Simulation summary

compound; symmetry; case; theory; remark; result; lab value
wurtzite aluminum nitride; -; (10-10) slab, 8.1 Å film; PBE+D3; doubtful: it includes the strain energy of another functional's geometry; E_surf 2.7 J/m^2; -
BiSbTe3; -; In-for-Bi substitution in a sheet, 1 in 4; PBE+D3; doubtful: it includes the strain energy of another functional's geometry; substitution energy -0.1 eV; -
trigonal Al8P3As2Sb3; #156; Sn-for-As substitution (site 2 of 2), 1 in 6; DFT-PBE; doubtful; "M_tot per cell 0.133 Bohr magnetons; largest single-site spin moment (m_max) 0.014 Bohr magnetons"; -
alpha-mercurous molybdate; -; -; rev-vdW-DF2; -; orientationally averaged effective hole mass (harmonic average) 0.553 m_0; -
orthorhombic NbZr3HfC3N2; #44; -; PET-MAD-S 1.6 (machine-learned potential); -; ΔEf -1.4 eV/atom; -
beta-silicon nitride; #176; O-for-N substitution (site 2 of 2), 1 in 16; DFT-PBE; -; "calculated largest eigenvalue gap in the neighborhood of the Fermi level 3.542 eV; calculated HOMO-LUMO energy gap ΔEHL 0.000 eV"; undoped Si3N4 (amorphous): band gap 5.0 eV (approximate value)
CrNiTe2; P-3m1; -; PET-OMat-S (machine-learned potential); -; ΔEf -0.1 eV/atom; -
trigonal Mo3TiCN3; #156; neutral Ti on the Mo site (site 3 of 3), 32-atom cell; DFT-PBEsol; -; electronic DOS in a window of about ±0.4 eV centered on the Fermi energy 0.332 states/eV per atom; -